DFT results

Compound; Space group; Case; Method; Result
Nb5Ru; P4/mmm; -; DFT-PBEsol; DOS near EF (about ±0.4 eV) 0.817 states/eV per atom
Ba4BiSe2; I4_1/amd, No. 141; -; WC; DOS near EF (about ±0.4 eV) 0.609 states/eV per atom
Ca2Rh3Zn; R-3m, No. 166; V(Zn)^{×}, 24 atoms per supercell; BEEF-vdW; DOS near EF (about ±0.4 eV) 0.957 states/eV per atom
LaYRu2Si2; P4mm, No. 99; Sr(La), 12.5% Sr doping; DFT-r2SCAN; DOS near EF (about ±0.4 eV) 0.599 states/eV per atom
HfNiRu5Zn; Amm2; -; DFT-PBEsol; "DOS near EF (about ±0.4 eV) 1.079 states/eV per atom; isotropic shear modulus μ (Hill approximation) 75.64 GPa; Hill-averaged Young's modulus 205.5 GPa; maximum phonon frequency at Γ (simulation cell) 249.2 cm^-1; enthalpy of mixing ΔH_mix from the P-6m2 end members HfNi6Zn and HfRu6Zn 17.24 meV per atom; isotropic Poisson ratio (VRH) 0.358"
Ti2Sn; P6_3/mmc, No. 194; Lu(Ti) (11-fold site), 1-in-24 replacement; DFT-PBEsol; DOS near EF (about ±0.4 eV) 0.943 states/eV per atom
Ti3NiS6; R-3, No. 148; -; vdW-DF-cx; DOS near EF (about ±0.4 eV) 0.460 states/eV per atom
LaRh2Zn3; P6/mmm, No. 191; V(Rh)^{×}, 36 atoms per supercell; HSEsol; DOS near EF (about ±0.4 eV) 0.404 states/eV per atom
HfTi2Ge2; P4/mbm, No. 127; V(Hf)^{×}, 30 atoms per supercell; DFT-r2SCAN; DOS near EF (about ±0.4 eV) 0.684 states/eV per atom
CaNi2Cu4; I4/mmm, No. 139; Al(Ni), 1-in-8 replacement; DFT-r2SCAN; DOS near EF (about ±0.4 eV) 0.517 states/eV per atom
Zr3W3Al2C4; P3m1, No. 156; Nb(Zr) (site 2 of 3), 1-in-12 replacement; DFT-r2SCAN; DOS near EF (about ±0.4 eV) 0.395 states/eV per atom
La2Au3AgAl4; P-4m2, No. 115; -; HSEsol; DOS near EF (about ±0.4 eV) 0.437 states/eV per atom
Heusler ZrCo2Al; -; Pb(Al), 1-in-8 replacement; DFT-PBEsol; "DOS near EF (about ±0.4 eV) 0.580 states/eV per atom; spin polarisation of the electronic states near the Fermi level 31.58 %; M_tot per cell 8.898 Bohr magnetons; largest atomic spin magnetic moment 0.712 Bohr magnetons"
Sr2Au3Bi; Fmmm; neutral Bi vacancy, 36-atom cell; HSE12s; DOS near EF (about ±0.4 eV) 0.335 states/eV per atom
1T-titanium diselenide; P-3m1, No. 164; -; vdW-DF-cx; DOS near EF (about ±0.4 eV) 0.346 states/eV per atom
SrRhPF; P4/nmm, No. 129; S(P), 1-in-8 replacement; BLYP; DOS near EF (about ±0.4 eV) 0.366 states/eV per atom